DFT results

According to r2SCAN on HSE06 geometries, the (O_N–Hf_Al) defect complex in wurtzite aluminium nitride in P63mc, No. 186 (charge -1, spin 1/2, about Cs symmetry, nucleus: Al with 4 N at 1.88 to 1.89 Å, 5.32 Å from the atom with the most spin, mean of 2 alike) (remark: the isotropic part lacks core polarization) has an isotropic ²⁷Al hyperfine coupling a of 21.7 MHz and an axial ²⁷Al hyperfine coupling b (A∥ = a + 2b) of 1.36 MHz.